First-principles data

* InGaZnO4 (amorphous, low density, 5.53 g/cm³), O atom (bonded to 1 In, 1 Ga and 2 Zn; 3.76 Å from the defect) at an O vacancy holding one H (charge +1; as H on metal; the missing O was bonded to 1 Ga and 2 Zn; nearest metals Ga at 1.7 Å, Zn at 2.0 Å, Ga at 3.0 Å, Zn at 3.1 Å and Ga at 3.7 Å): DFT-r2SCAN (remark: such values missed their lab check; a learned potential made the glass) quadrupole coupling C_Q of ¹⁷O 2.27 MHz, field-gradient asymmetry η 0.60